DFT results

Calculations on a lone ruthenium atom on platinum (111) carrying 25% of a monolayer of iodine with PBEsol (remark: the same calculation in r2SCAN+rVV10 missed its lab check on metal adatoms; functionals disagree on its spin; the added element's arrangement is assumed; one such structure, met by chance) yield an adsorption energy from the free atom, once it has entered or rearranged the surface of -6.365 eV.

With rev-vdW-DF2, we obtain for an ordered monolayer of the carboxylic acid C8H8O2 (R-COOH → RCOO* + ½ H2, R = benzyl) on clean aluminum (111) surface (packing density 4.15 molecules/nm², 2 per supercell) (remark: this kind of calculation missed its lab check; such changes were mostly too negative; a thicker slab binds a little more weakly) a change in work function on coating of -1.24 eV.

Calculations on interstitial hydrogen close to the interface of SiO2 with the (11-20) face of 4H-SiC (1.5 Å deep in the 4H-SiC at interface 1, +1 charge state bonded to 1 C + 1 Si, -1 charge state bonded to 2 Si) with TASK (remark: one site in one model; the same calculation in HSE06 missed its lab check) yield a transition level above valence band of 4H-SiC (+1/-1) of 1.68 eV.

Calculations on the TS1 structure for attack of H3PO4 on Hf(OH)3-OHf(OH)3 (a molecular model of HfO2) leading to Hf–O cleavage in water (2 further explicit waters, etchant at 1 mol/L, a path on which the metal first binds the new group; at this point: Hf-O forms) with B3LYP-D4/C-PCM yield a Hf-O distance (bond to the leaving group) of 1.998 Å, a magnitude of the imaginary frequency of 110 cm-1, a Hf-O distance (forming bond) of 2.847 Å and an angle between the forming bond and the bond to the leaving group of 82 degrees.

Calculations on WF6 adsorbed on the clean Au(111) surface (non-dissociative adsorption, θ = 0.86 nm⁻²) with vdW-DF2 (remark: the same calculation in r2SCAN+rVV10 missed its lab check; the real surface's reconstruction is left out) yield an adsorption energy (negative if bound) of -0.33 eV.

With harmonic transition-state theory on optB88-vdW//rev-vdW-DF2, we obtain for the elementary step CF3CHO* → CF3CO* + H* on I-covered Ir(111) with 2.9 preadsorbed I atoms per nm² (periodic surface cell of 1.03 square nanometres) (remark: the same calculation in rev-vdW-DF2 missed its lab check on clean surfaces' barriers; any barrier to entering the layer is left out; only an estimate, as no saddle converged) a log10 of the reaction probability per collision from the gas (300 °C, if the layer doesn't block it) of 0.0.

Calculations on the gas-phase protolysis Pt(MeCp)(CH3)2Cl + HCl → Pt(MeCp)(CH3)Cl2 + CH4 with transition-state theory with Eckart tunneling on ωB97M-V//ωB97X-D3(BJ) (remark: this method missed its lab check on rates) yield a log10 of the reaction probability per collision (100 °C, high-pressure limit) of -22.4, a log10 of the reaction probability per collision (200 °C, high-pressure limit) of -18.6, a log10 of the reaction probability per collision (300 °C, high-pressure limit) of -16.2 and a log10 of the reaction probability per collision (400 °C, high-pressure limit) of -14.4.

Calculations on the reaction La-O + HBr → La-Br + H-O of one molecule with one La-O bond in a-La2O3 (one site selected for a low-lying product, d(La–O) = 2.36 Å, ∠La–O–La = 105° and 114° involving this bond, attacked La with 6 O neighbors, leaving O with 3 La) with PBE0-D3(BJ) on r2SCAN+rVV10 geometries (remark: the same calculation in r2SCAN+rVV10 missed its lab check on reaction energies; a learned potential made the glass; other bonds change too; the search is unsure in glasses with a metal; the molecule falls apart with no barrier; the attacked bond doesn't fully break) yield a reaction energy (from the free gas and the empty glass, negative if favourable) of -3.05 eV.

With r2SCAN+rVV10, we obtain for an F atom (bonded to C; accepting an H bond from O; one of 2 alike) of intact adsorbed CF2 on MgO(111) after surface hydroxylation, with 13.1 OH/nm² in bridging positions (coverage = 1.09/nm2) (remark: at best metastable, as a reacted form is lower) a bond length F-C of 1.42 Å, a hydrogen-bond length from H to its acceptor (accepted from O) of 2.19 Å and a height above the adsorbate-free surface's top heavy atom of 2.3 Å.

Calculations on the reaction O-GaMe2* + OH → O-GaMe(CH2)* + H2O (hydrogen abstraction by a radical; following O-H* + GaMe3 → O-GaMe2* + CH4; the grafted Ga is bonded to one O and one OH of the surface) on α-cristobalite SiO2(101) surface with 4.9 single silanol groups/nm² (computational cell spanning 1.63 nm^2) with HSE06-D3(BJ)//r2SCAN+rVV10 yield a computed gap of the thin slab with its surface states (before the step) of 6.05 eV, a highest occupied level of the slab (before the step, relative to vacuum) of -7.37 eV, a lowest unoccupied level of the slab (before the step, relative to vacuum) of -1.32 eV, a computed gap of the thin slab with its surface states (after the step, with any gaseous product gone) of 3.86 eV, a highest occupied level of the slab (after the step, with any gaseous product gone, relative to vacuum) of -6.46 eV and a lowest unoccupied level of the slab (after the step, with any gaseous product gone, relative to vacuum) of -2.61 eV.

With LAK with a full core hole on r2SCAN geometries, we obtain for an O atom (neighbours Ga at 1.88 Å (which has 5 O), Ga at 1.98 Å (6 O), In at 2.18 Å (5 O), In at 2.50 Å (4 O); 2.75 Å from the defect) at an O vacancy (charge 0; the missing O was bonded to 4 In; nearest metals In at 1.6 Å, In at 2.2 Å, In at 2.2 Å, In at 2.6 Å and In at 3.6 Å) in non-crystalline In-Ga oxide of metal composition In:Ga = 2:1 (spectral broadening 1 eV, measured ZnO peak used as the energy calibration standard) (remark: such values missed their lab check; a learned potential made the glass) an onset of the O K-edge absorption (where the cross-section reaches 0.25 Mb) of 531.66 eV, a centroid of the O K-edge absorption (over 528 to 548 eV) of 538.80 eV, a peak energy of the O K-edge absorption (1st of 3 peaks) of 534.9 eV, a peak energy of the O K-edge absorption (2nd of 3 peaks) of 537.3 eV and a peak energy of the O K-edge absorption (3rd of 3 peaks) of 541.6 eV.

Calculations on the gallium–zinc complex (Ga_Al–Zn_Al) in α-aluminum oxide (charge -1, atom: O with 2 Al at 1.80 to 1.88 Å, 1 Zn at 1.94 Å and 1 Ga at 2.00 Å, 1.9 Å from the defect) with r²SCAN yield a Bader charge of O (ground state) of -1.52 e and a change in the Bader charge of O (from the perfect crystal) of 0.16 e.

With r2SCAN+rVV10, we obtain for the band of the bend of OH bonded to Si (one mode per cell) at the reacting site after the step O-Si(SiCl3)Cl2* + H2O → O-Si(SiCl3)Cl(OH)* + HCl (earlier: Si2Cl6 binds at O-H and loses Cl as HCl; SiCl3 = trichlorosilyl) on InGaZnO4 (amorphous, surface OH: 6.9 nm⁻²) (slab model with a cell area of 1.2 nm²) (remark: such values missed their lab check in r2SCAN+rVV10; one small patch, and a learned potential made the glass; the product may have lower forms) a harmonic wavenumber of 1156 cm-1 and a harmonic wavenumber with D in place of H of 840 cm-1.

Calculations on an N atom (bonded to 2 C and Hf) of adsorbed HfCp(NMe2)3 (with a ligand detached from its metal) on clean (10-10)-oriented AlN surface (coverage = 0.59/nm2) with PBEsol ΔSCF on r2SCAN+rVV10 geometries (remark: its lab check passed, but had no case like this; partly dissociated, with a bond stretched by over 18%; at best metastable, as a reacted form is lower) yield a core-level N 1s binding-energy shift (relative to the substrate's own line) of 1.90 eV.

With r2SCAN on r2SCAN+rVV10 geometries, we obtain for a free-standing (010) slab of polar orthorhombic (Pca21) HfO2 with 6 cation layers (polar axis along c, under -1.5% biaxial strain, clean surfaces) (remark: not checked against measurements; it may have no barrier to the lower form; only metastable) a surface energy (mean of both faces, relative to the equally strained crystal) of 2.1 J/m², an energy relative to the bulk monoclinic (P21/c) phase without strain of 656.8 meV per cation and a magnitude of the difference between its faces' vacuum levels of 0.00 eV.

Calculations on an O atom (neighbours Ga at 1.83 Å (which has 4 O), Zn at 1.89 Å (4 O), Zn at 1.90 Å (4 O); 2.83 Å from the defect) at an O vacancy holding one H (charge +1; as H on metal; the missing O was bonded to 2 Ga and 1 Zn; nearest metals Ga at 1.7 Å, Zn at 3.0 Å, Ga at 3.0 Å, Ga at 3.2 Å and Ga at 3.5 Å) in non-crystalline Ga-Zn oxide of metal composition Ga:Zn = 2:1 with HSE06 ΔSCF on r2SCAN geometries (remark: not checked against measurements; a learned potential made the glass; includes a lasting rearrangement of the glass; without the cell's charged background, about 0.2 eV higher per unit of positive charge) yield a core-level O 1s binding-energy shift (relative to its element's mean in the defect-free film) of -0.26 eV.

With RPBE on r2SCAN geometries, we obtain for magnesium incorporated on the aluminum sublattice (Mg_Al) in platinum dialuminide (PtAl2) (Fm-3m) (rich limits from the elemental reference phases or the onset of spontaneous vacancy formation, neglecting secondary compound phases) (remark: not checked against measurements) a solution energy (Pt-rich, Mg from bulk Mg) of -0.85 eV and a solution energy (Al-rich, Mg from bulk Mg) of 0.47 eV.

Calculations on Ta interstitial at the perfect screw dislocation in silicon (Si) (Fd-3m) (Burgers vector 1/2⟨110⟩, line along ⟨110⟩, core structure: glide set, reconstructed with a double period, one defect per 15.4 Å of line) with HSE06 on r2SCAN geometries (remark: the same calculation in r2SCAN missed its lab check) yield a binding energy to the dislocation (positive if they attract, charge 0) of 1.36 eV, a binding energy to the dislocation (positive if they attract, charge +1) of 1.20 eV and a binding energy to the dislocation (positive if they attract, charge -1) of 1.61 eV.

With r2SCAN+rVV10 on rev-vdW-DF2 geometries, we obtain for an ordered monolayer of the carboxylic acid C13H26O2 (R-COOH → RCOO* + ½ H2, R = dodecyl) on bare θ-TaN(0001), ending in Ta (5.38 molecules per nm², 2 per cell) (remark: this kind of calculation missed its lab check; such changes were mostly too negative; a carboxylate has bent over, and binds through its carbon too) a change in work function on coating of -1.84 eV.

Calculations on a Cl atom (bonded to Si) of intact adsorbed SiH2Cl2 on clean (-111)-oriented monoclinic ZrO2 surface (coverage = 0.75/nm2) with PBEsol ΔSCF on r2SCAN+rVV10 geometries (remark: not checked against measurements; at best metastable, as a reacted form is lower) yield a core-level Cl 2p3/2 binding-energy shift (relative to Cl bonded to Si in gaseous SiH2Cl2) of -3.06 eV.

Calculations on the nitrogen–zinc complex (N_O–Zn_Ga) in beta-gallium(III) oxide (C2/m) (charge +3, spin 1/2, on the Ga site with 4 O at a mean 1.84 Å and the O site with 3 Ga at a mean 1.91 Å, about Cs symmetry, nucleus: N with 2 O at 1.36 Å, part of the defect and with the most spin) with HSE06 yield a principal ¹⁴N hyperfine value (smallest in size) of -0.37 MHz, a principal ¹⁴N hyperfine value (middle in size) of -2.07 MHz, a principal ¹⁴N hyperfine value (largest in size) of 120 MHz and a core-polarization part of the isotropic ¹⁴N hyperfine coupling of -40.0 MHz.

With r²SCAN, we obtain for As on Ga's site at the P core of the perfect 60° dislocation in gallium(III) phosphide (GaP) (F-43m) (Burgers vector 1/2⟨110⟩, line along ⟨110⟩, glide plane (111), core structure: glide set, with a 5/7 ring and a single period, one defect per 15.4 Å of line) (remark: not checked against measurements) a transition level above the bulk valence band (+2/0, at the core) of 0.75 eV, a transition level above the bulk valence band (+2/+1, in the bulk) of 0.43 eV and a transition level above the bulk valence band (+1/0, in the bulk) of 0.87 eV.

Calculations on the aqueous reaction HF + H16GeOSi9 (SMILES O[Si]12[SiH2][SiH]3[SiH2][SiH]([SiH2][SiH]([SiH2]3)[GeH2]1)[SiH2]2) → H17FGeOSi9 (SMILES O[Si]1(F)[SiH2][SiH]2[SiH2][SiH]([GeH3])[SiH2][SiH]([SiH2]2)[SiH2]1) (1 M undissociated species in pure water, implicit solvent only) with PBE0-D3(BJ)/SMD//B3LYP-D4 (remark: checked against only a few measurements; the continuum hydrates HF too weakly) yield a Gibbs energy of reaction at 25 °C of -55.6 kJ/mol.

Calculations on an O atom (of a hydroxyl; neighbours In at 2.18 Å (which has 5 O), In at 2.20 Å (6 O), Zn at 2.38 Å (5 O); H at 0.998 Å; 1.0 Å from the defect) at interstitial H (charge +1; as a hydroxyl; nearest metals Zn at 2.4 Å, Ga at 2.4 Å, In at 2.4 Å, In at 2.5 Å and Zn at 2.6 Å) in amorphous indium gallium zinc oxide with an atomic ratio of In:Ga:Zn = 5:1:3 (spectral broadening 1 eV, measured ZnO peak used as the energy calibration standard) with r2SCAN with a full core hole (remark: not checked against measurements; a learned potential made the glass) yield a peak cross-section of the O K-edge absorption (the only peak) of 1.11 Mb.